Computed values

| Compound | Symmetry | System | Method | Remark | Result |
|---|---|---|---|---|---|
| orthorhombic ordered Mg<sub>0.25</sub>Cd<sub>0.75</sub>O | Cmmm, No. 65 | neutral Cd vacancy (VCd) (site 1 of 2), 32-atom cell | DFT-r2SCAN | - | calculated widest gap near the Fermi level 0.882 eV; calculated gap between filled and empty levels 0.000 eV |
| cubic Br6 Cs2 Mo1 | Fm-3m, No. 225 | substitutional Al impurity at the Mo site (AlMo), 1 in 4 | DFT-r2SCAN | - | lattice constant a 10.81 Å; mean distance from the doped site to its 6 nearest neighbours 2.535 Å; change in volume per atom -0.025 % |
| Hf1 Rh3 Zr2 | - | thin film exposing the (001) face, about 15 Å thick (on the ordered crystal's own axes) | DFT-HSE06 | - | work function 4.0 eV |
| Ca2 O4 V1 | - | thin film exposing the (010) face, about 14 Å thick (on the ordered crystal's own axes), with Pb for the outermost Ca | DFT-HSE06 | doubtful | calculated band gap 1.6 eV |